First-principles data

[Au(C3H4N2)2]+ in water, linear, singlet, ligand bound by 2 ring N, protonated at ring N ×2; ligand, in any protonation state: pyrazole by ωB97M-V/SMD//B3LYP-D4 with no outer waters => Wiberg bond order of the Au–N(ring) bond 0.40